VCr<sub>2</sub>S<sub>6</sub> (vanadium chromium sulfide) (space group P-31m) by rVV10 (remark: doubtful: the cell and its end members may not have kept one structure) -> energy relative to the composition-weighted average of VS<sub>2</sub> and CrS<sub>2</sub> in their P-3m1 forms 5.003 meV/atom